- CaSc₂O₄ (Pnma): hybrid DFT (HSE06) lattice thermal conductivity along the most conductive direction at room temperature from the Boltzmann transport equation with HSE06 10.93 W/(m·K)
- Dy₃Cu₃Sb₄ (I-43d): hybrid DFT (HSE06) lattice thermal conductivity along the most conductive direction at room temperature from the Boltzmann transport equation with HSE06 2.12 W/(m·K)
- LuYO₂(O₂) (Cm): hybrid DFT (HSE06) lattice thermal conductivity along the most conductive direction at room temperature from the Boltzmann transport equation with HSE06 16.34 W/(m·K)
- Cu₆ZnFe₂Ge₃S₁₂ (I-4), temperature: 300: hybrid DFT (HSE06) (remark: without scattering by spins) lattice thermal conductivity along the most conductive direction at room temperature from the Boltzmann transport equation with HSE06 5.96 W/(m·K), direction-averaged LTC in the isotopically pure limit at room temperature (phonon BTE at the HSE06 level) 5.84 W/(m·K), BTE-calculated a-axis lattice thermal conductivity κL at room temperature at the HSE06 level 5.72 W/(m·K), κL along b at room temperature (BTE, HSE06) 5.72 W/(m·K), κL,c (300 K, BTE, HSE06) 5.96 W/(m·K)
- ordered Cd₀.₇₅Zn₀.₂₅Se (P-43m), temperature: 300: hybrid DFT (HSE06) lattice thermal conductivity along the most conductive direction at room temperature from the Boltzmann transport equation with HSE06 6.88 W/(m·K), direction-averaged LTC in the isotopically pure limit at room temperature (phonon BTE at the HSE06 level) 6.98 W/(m·K), HSE06-BTE ratio of four-phonon to total scattering for heat-conducting modes at room temperature 19.4 %, thermal-conductivity-weighted median phonon mean free path at room temperature from HSE06 BTE calculations 171.9 nm, BTE-calculated a-axis lattice thermal conductivity κL at room temperature at the HSE06 level 6.88 W/(m·K), κL along b at room temperature (BTE, HSE06) 6.88 W/(m·K)
- AlS (R3m), temperature: 300: HSE06+D3 lattice thermal conductivity along the most conductive direction at room temperature from the Boltzmann transport equation with HSE06 56.26 W/(m·K), direction-averaged LTC in the isotopically pure limit at room temperature (phonon BTE at the HSE06 level) 39.66 W/(m·K), HSE06-BTE ratio of four-phonon to total scattering for heat-conducting modes at room temperature 10.5 %, thermal-conductivity-weighted median phonon mean free path at room temperature from HSE06 BTE calculations 104.4 nm, BTE-calculated a-axis lattice thermal conductivity κL at room temperature at the HSE06 level 56.26 W/(m·K), κL along b at room temperature (BTE, HSE06) 56.26 W/(m·K)
- V₃SCl₇ (P3m1), temperature: 300: HSE06+D3 (remark: without scattering by spins) lattice thermal conductivity along the most conductive direction at room temperature from the Boltzmann transport equation with HSE06 5.62 W/(m·K), direction-averaged LTC in the isotopically pure limit at room temperature (phonon BTE at the HSE06 level) 4.33 W/(m·K), BTE-calculated a-axis lattice thermal conductivity κL at room temperature at the HSE06 level 5.62 W/(m·K), κL along b at room temperature (BTE, HSE06) 5.62 W/(m·K), κL,c (300 K, BTE, HSE06) 1.61 W/(m·K)
- ilmenite-type ZnGeO₃: hybrid DFT (HSE06) lattice thermal conductivity along the most conductive direction at room temperature from the Boltzmann transport equation with HSE06 10.04 W/(m·K)
- TbBiO₃ (R3c), temperature: 300: hybrid DFT (HSE06) lattice thermal conductivity along the most conductive direction at room temperature from the Boltzmann transport equation with HSE06 4.39 W/(m·K), direction-averaged LTC in the isotopically pure limit at room temperature (phonon BTE at the HSE06 level) 4.20 W/(m·K), HSE06-BTE ratio of four-phonon to total scattering for heat-conducting modes at room temperature 8.6 %, thermal-conductivity-weighted median phonon mean free path at room temperature from HSE06 BTE calculations 51.8 nm, BTE-calculated a-axis lattice thermal conductivity κL at room temperature at the HSE06 level 4.39 W/(m·K), κL along b at room temperature (BTE, HSE06) 4.39 W/(m·K)
- CdPo (F-43m), temperature: 300: hybrid DFT (HSE06) lattice thermal conductivity along the most conductive direction at room temperature from the Boltzmann transport equation with HSE06 4.06 W/(m·K), direction-averaged LTC in the isotopically pure limit at room temperature (phonon BTE at the HSE06 level) 4.08 W/(m·K), HSE06-BTE ratio of four-phonon to total scattering for heat-conducting modes at room temperature 57.0 %, thermal-conductivity-weighted median phonon mean free path at room temperature from HSE06 BTE calculations 164.8 nm, BTE-calculated a-axis lattice thermal conductivity κL at room temperature at the HSE06 level 4.06 W/(m·K), κL along b at room temperature (BTE, HSE06) 4.06 W/(m·K)
- Ba₂ZnTeO₆ (Fm-3m), temperature: 300: hybrid DFT (HSE06) lattice thermal conductivity along the most conductive direction at room temperature from the Boltzmann transport equation with HSE06 3.76 W/(m·K), direction-averaged LTC in the isotopically pure limit at room temperature (phonon BTE at the HSE06 level) 3.78 W/(m·K), HSE06-BTE ratio of four-phonon to total scattering for heat-conducting modes at room temperature 15.5 %, thermal-conductivity-weighted median phonon mean free path at room temperature from HSE06 BTE calculations 9.9 nm, BTE-calculated a-axis lattice thermal conductivity κL at room temperature at the HSE06 level 3.76 W/(m·K), κL along b at room temperature (BTE, HSE06) 3.76 W/(m·K)
- BaZnOS (Cmcm): hybrid DFT (HSE06) lattice thermal conductivity along the most conductive direction at room temperature from the Boltzmann transport equation with HSE06 3.15 W/(m·K)
- YSc₂N₃ (P-3m1): hybrid DFT (HSE06) lattice thermal conductivity along the most conductive direction at room temperature from the Boltzmann transport equation with HSE06 16.76 W/(m·K), proportion of κ_lat remaining with grain-boundary scattering in 50 nm grains at room temperature (HSE06 hybrid functional) 55.7 %
- GaAl₂P₃ (Imm2), temperature: 300, grain: 20: hybrid DFT (HSE06) lattice thermal conductivity along the most conductive direction at room temperature from the Boltzmann transport equation with HSE06 55.22 W/(m·K), direction-averaged LTC in the isotopically pure limit at room temperature (phonon BTE at the HSE06 level) 47.38 W/(m·K), HSE06-BTE ratio of four-phonon to total scattering for heat-conducting modes at room temperature 5.3 %, thermal-conductivity-weighted median phonon mean free path at room temperature from HSE06 BTE calculations 342.8 nm, BTE-calculated a-axis lattice thermal conductivity κL at room temperature at the HSE06 level 55.22 W/(m·K), κL along b at room temperature (BTE, HSE06) 40.73 W/(m·K)
- FeVO4 (Cmcm), temperature: 300: hybrid DFT (HSE06) (remark: without scattering by spins) lattice thermal conductivity along the most conductive direction at room temperature from the Boltzmann transport equation with HSE06 9.90 W/(m·K), direction-averaged LTC in the isotopically pure limit at room temperature (phonon BTE at the HSE06 level) 8.12 W/(m·K), BTE-calculated a-axis lattice thermal conductivity κL at room temperature at the HSE06 level 9.90 W/(m·K), κL along b at room temperature (BTE, HSE06) 7.55 W/(m·K), κL,c (300 K, BTE, HSE06) 6.88 W/(m·K)
- Na3AlAs2 (Ibam), temperature: 300: hybrid DFT (HSE06) lattice thermal conductivity along the most conductive direction at room temperature from the Boltzmann transport equation with HSE06 1.32 W/(m·K), direction-averaged LTC in the isotopically pure limit at room temperature (phonon BTE at the HSE06 level) 1.08 W/(m·K), HSE06-BTE ratio of four-phonon to total scattering for heat-conducting modes at room temperature 21.0 %, thermal-conductivity-weighted median phonon mean free path at room temperature from HSE06 BTE calculations 3.5 nm, BTE-calculated a-axis lattice thermal conductivity κL at room temperature at the HSE06 level 0.98 W/(m·K), κL along b at room temperature (BTE, HSE06) 0.95 W/(m·K)